Calculated properties

Q: What does PBEsol give for wurtzite AlN with Ga on 16.7% of the cation sites and La on 16.7% of the cation sites (stress-free, one quasi-random Al32Ga8La8N48 cell, single domain) (remark: not checked against measurements)?
A: The piezoelectric coefficient e33 is 1.24 C/m2, the piezoelectric coefficient e31 is -0.58 C/m2, the piezoelectric coefficient e15 is -0.54 C/m2 and the clamped-film piezoelectric coefficient e31,f is -1.01 C/m2.

Task: estimate the r²SCAN result for Fe-substituted polar orthorhombic Hf0.5Zr0.5O2 with Fe on 6.25% of cation sites and 1.56% of the O sites vacant to compensate it (at zero stress, single quasirandom Hf15Zr15Fe2O63 supercell without domain walls, tensor axes: 1 long axis, 3 along P (P = 0 in fluorite)) (remark: not checked against measurements).
Answer: piezoelectric coefficient e33 -1.56 C/m2, piezoelectric coefficient e31 -2.35 C/m2, piezoelectric coefficient e32 -1.88 C/m2, piezoelectric coefficient e15 -0.34 C/m2 and piezoelectric coefficient e24 0.65 C/m2

Q: What does r2SCAN+rVV10 give for Si-doped polar orthorhombic ZrO2 (Pca2₁) with Si on 6.25% of cation sites (single-domain (001) epitaxial film at -2% in-plane biaxial strain, single Zr30Si2O64 SQS, 1 ∥ long axis, 3 ∥ polarization defined relative to the fluorite phase) (remark: not checked against measurements; functionals disagree widely)?
A: The piezoelectric coefficient e33 is -1.16 C/m2.

Task: estimate the r²SCAN result for polar orthorhombic (space group No. 29) HfO2 co-substituted with La (6.25% of cation sites) and Sc (6.25% of cation sites) plus compensating O-site vacancies (3.12% of O sites) (at zero stress, single quasirandom Hf28La2Sc2O62 supercell without domain walls, tensor axes: 1 long axis, 3 along P (P = 0 in fluorite)) (remark: not checked against measurements).
Answer: piezoelectric coefficient e33 -1.40 C/m2, piezoelectric coefficient e31 -1.57 C/m2, piezoelectric coefficient e32 -1.61 C/m2, piezoelectric coefficient e15 -0.27 C/m2 and piezoelectric coefficient e24 0.47 C/m2

Q: What does HSE06 give for polar orthorhombic (Pca21) ZrO2 with Cd on 3.12% of the cation sites and compensating vacancies on 1.56% of the O sites (stress-free, one quasi-random Zr31CdO63 cell, single domain, axis 1 the long one and 3 along the polarization as counted from fluorite) (remark: not checked against measurements)?
A: The piezoelectric coefficient e33 is -1.18 C/m2, the piezoelectric coefficient e31 is -1.74 C/m2, the piezoelectric coefficient e32 is -1.72 C/m2, the piezoelectric coefficient e15 is -0.27 C/m2 and the piezoelectric coefficient e24 is 0.60 C/m2.

Task: estimate the LDA result for polar orthorhombic (Pca21) Hf0.5Zr0.5O2 with Ga on 6.25% of the cation sites and compensating vacancies on 1.56% of the O sites ((001) film at +2% biaxial strain, one quasi-random Hf15Zr15Ga2O63 cell, single domain, axis 1 the long one and 3 along the polarization as counted from fluorite) (remark: not checked against measurements).
Answer: piezoelectric coefficient e33 -1.86 C/m2, piezoelectric coefficient e31 -2.06 C/m2, piezoelectric coefficient e32 -1.63 C/m2, piezoelectric coefficient e15 -0.43 C/m2 and piezoelectric coefficient e24 0.80 C/m2

Q: What does r²SCAN give for polar orthorhombic (space group No. 29) Hf0.5Zr0.5O2 co-substituted with La (6.25% of cation sites) and Ga (6.25% of cation sites) plus compensating O-site vacancies (3.12% of O sites) (at zero stress, single quasirandom Hf14Zr14La2Ga2O62 supercell without domain walls, tensor axes: 1 long axis, 3 along P (P = 0 in fluorite)) (remark: not checked against measurements)?
A: The piezoelectric coefficient e33 is -1.22 C/m2, the piezoelectric coefficient e31 is -1.38 C/m2, the piezoelectric coefficient e32 is -1.46 C/m2, the piezoelectric coefficient e15 is -0.22 C/m2 and the piezoelectric coefficient e24 is 0.42 C/m2.

Task: estimate the r2SCAN+rVV10 result for wurtzite Al0.75Sc0.25N with B on 8.33% of the cation sites ((0001) film at +2% biaxial strain, one quasi-random Al32Sc12B4N48 cell, single domain) (remark: not checked against measurements).
Answer: piezoelectric coefficient e33 2.86 C/m2, piezoelectric coefficient e31 -0.53 C/m2, piezoelectric coefficient e15 -0.12 C/m2 and clamped-film piezoelectric coefficient e31,f -2.23 C/m2

Q: What does r²SCAN give for Si-substituted wurtzite ZnO (cation-site fraction 4.17%) with compensating cation vacancies (cation-site fraction 4.17%) (zero stress, single Zn44Si2O48 SQS, monodomain state) (remark: not checked against measurements)?
A: The piezoelectric coefficient e33 is 1.18 C/m2, the piezoelectric coefficient e31 is -0.61 C/m2, the piezoelectric coefficient e15 is -0.47 C/m2 and the clamped-film piezoelectric coefficient e31,f is -1.18 C/m2.

Task: estimate the HSE06 result for Lu-substituted polar orthorhombic HfO2 with Lu on 12.5% of cation sites and 3.12% of the O sites vacant to compensate it (at zero stress, single quasirandom Hf28Lu4O62 supercell without domain walls, tensor axes: 1 long axis, 3 along P (P = 0 in fluorite)) (remark: not checked against measurements).
Answer: piezoelectric coefficient e33 -0.52 C/m2, piezoelectric coefficient e31 -0.36 C/m2, piezoelectric coefficient e32 -0.92 C/m2, piezoelectric coefficient e15 0.12 C/m2 and piezoelectric coefficient e24 0.59 C/m2

Q: What does HSE06 give for wurtzite AlN with Li on 12.5% of the cation sites and Si on 25% of the cation sites (stress-free, one quasi-random Al30Si12Li6N48 cell, single domain) (remark: not checked against measurements)?
A: The piezoelectric coefficient e33 is 1.51 C/m2, the piezoelectric coefficient e31 is -0.50 C/m2, the piezoelectric coefficient e15 is -0.27 C/m2 and the clamped-film piezoelectric coefficient e31,f is -0.93 C/m2.

Q: What does r²SCAN give for Hf-substituted wurtzite AlN (cation-site fraction 6.25%) with compensating cation vacancies (cation-site fraction 2.08%) ((0001) growth plane, -3% biaxial strain, one quasi-random Al44Hf3N48 simulation cell, free of domain walls) (remark: not checked against measurements)?
A: The piezoelectric coefficient e33 is 1.05 C/m2, the piezoelectric coefficient e31 is -0.71 C/m2, the piezoelectric coefficient e15 is -0.54 C/m2 and the clamped-film piezoelectric coefficient e31,f is -1.00 C/m2.

Q: What does HSE06 give for Lu-substituted wurtzite Al0.67Sc0.33N (12.5% cation-site substitution) (zero stress, single Al26Sc16Lu6N48 SQS, monodomain state) (remark: not checked against measurements)?
A: The piezoelectric coefficient e33 is 2.95 C/m2, the piezoelectric coefficient e31 is -0.79 C/m2, the piezoelectric coefficient e15 is -0.19 C/m2 and the clamped-film piezoelectric coefficient e31,f is -3.08 C/m2.

Q: What does PBEsol give for polar orthorhombic (Pca21) ZrO2 with Sc on 12.5% of the cation sites and compensating vacancies on 3.12% of the O sites (stress-free, one quasi-random Zr28Sc4O62 cell, single domain, axis 1 the long one and 3 along the polarization as counted from fluorite) (remark: not checked against measurements; functionals disagree widely)?
A: The piezoelectric coefficient e33 is -0.19 C/m2.

Q: What does PBEsol give for Mg-substituted wurtzite ZnO (16.7% cation-site substitution) ((0001) growth plane, 0% biaxial strain, one quasi-random Zn40Mg8O48 simulation cell, free of domain walls) (remark: not checked against measurements)?
A: The piezoelectric coefficient e33 is 1.30 C/m2, the piezoelectric coefficient e31 is -0.64 C/m2, the piezoelectric coefficient e15 is -0.48 C/m2 and the clamped-film piezoelectric coefficient e31,f is -1.31 C/m2.

Q: What does LDA give for wurtzite-type AlN with strontium substituted on 8.33% and tin on 8.33% of the cation sites (zero stress, single Al40Sr4Sn4N48 SQS, monodomain state) (remark: not checked against measurements)?
A: The piezoelectric coefficient e33 is 1.46 C/m2, the piezoelectric coefficient e31 is -0.59 C/m2, the piezoelectric coefficient e15 is -0.45 C/m2 and the clamped-film piezoelectric coefficient e31,f is -1.12 C/m2.

Q: What does HSE06 give for Lu-substituted polar orthorhombic Hf0.5Zr0.5O2 with Lu on 12.5% of cation sites and 3.12% of the O sites vacant to compensate it (at zero stress, single quasirandom Hf14Zr14Lu4O62 supercell without domain walls, tensor axes: 1 long axis, 3 along P (P = 0 in fluorite)) (remark: not checked against measurements; functionals disagree widely)?
A: The piezoelectric coefficient e33 is -0.38 C/m2.

Q: What does PBEsol give for Gd-substituted wurtzite AlN (33.3% cation-site substitution) ((0001) growth plane, +2% biaxial strain, one quasi-random Al32Gd16N48 simulation cell, free of domain walls) (remark: not checked against measurements)?
A: The piezoelectric coefficient e33 is 2.31 C/m2, the piezoelectric coefficient e31 is -0.68 C/m2, the piezoelectric coefficient e15 is -0.30 C/m2 and the clamped-film piezoelectric coefficient e31,f is -1.94 C/m2.

Q: What does PBEsol give for Ce-doped polar orthorhombic HfO2 (Pca2₁) with Ce on 18.8% of cation sites (at zero stress, single quasirandom Hf26Ce6O64 supercell without domain walls, tensor axes: 1 long axis, 3 along P (P = 0 in fluorite)) (remark: not checked against measurements)?
A: The piezoelectric coefficient e33 is -1.32 C/m2, the piezoelectric coefficient e31 is -1.09 C/m2, the piezoelectric coefficient e32 is -1.22 C/m2, the piezoelectric coefficient e15 is -0.09 C/m2 and the piezoelectric coefficient e24 is 0.69 C/m2.

Task: estimate the PBEsol result for Ge-substituted wurtzite Al0.75Sc0.25N (cation-site fraction 6.25%) with compensating cation vacancies (cation-site fraction 2.08%) (zero stress, single Al32Sc12Ge3N48 SQS, monodomain state) (remark: not checked against measurements).
Answer: piezoelectric coefficient e33 2.27 C/m2, piezoelectric coefficient e31 -0.59 C/m2, piezoelectric coefficient e15 -0.30 C/m2 and clamped-film piezoelectric coefficient e31,f -1.78 C/m2

Q: What does LDA give for wurtzite GaN in which Be replaces 18.8% of the cations and 6.25% of the N sites are left vacant for charge compensation (zero stress, single Ga39Be9N45 SQS, monodomain state) (remark: not checked against measurements)?
A: The piezoelectric coefficient e33 is 0.78 C/m2, the piezoelectric coefficient e31 is -0.48 C/m2, the piezoelectric coefficient e15 is -0.28 C/m2 and the clamped-film piezoelectric coefficient e31,f is -0.69 C/m2.

Q: What does HSE06 give for wurtzite-type AlN with beryllium substituted on 25% and tin on 25% of the cation sites (zero stress, single Al24Be12Sn12N48 SQS, monodomain state) (remark: not checked against measurements)?
A: The piezoelectric coefficient e33 is 1.60 C/m2, the piezoelectric coefficient e31 is -0.52 C/m2, the piezoelectric coefficient e15 is -0.21 C/m2 and the clamped-film piezoelectric coefficient e31,f is -1.04 C/m2.

Q: What does PBEsol give for Zr-substituted wurtzite Al0.75Sc0.25N (cation-site fraction 6.25%) with compensating cation vacancies (cation-site fraction 2.08%) (zero stress, single Al32Sc12Zr3N48 SQS, monodomain state) (remark: not checked against measurements)?
A: The piezoelectric coefficient e33 is 2.91 C/m2, the piezoelectric coefficient e31 is -0.71 C/m2, the piezoelectric coefficient e15 is -0.22 C/m2 and the clamped-film piezoelectric coefficient e31,f is -2.60 C/m2.

Task: estimate the PBEsol result for wurtzite-type AlN with zinc substituted on 8.33% and titanium on 8.33% of the cation sites ((0001) growth plane, +2% biaxial strain, one quasi-random Al40Zn4Ti4N48 simulation cell, free of domain walls) (remark: not checked against measurements).
Answer: piezoelectric coefficient e33 2.39 C/m2, piezoelectric coefficient e31 -0.51 C/m2, piezoelectric coefficient e15 -0.16 C/m2 and clamped-film piezoelectric coefficient e31,f -1.60 C/m2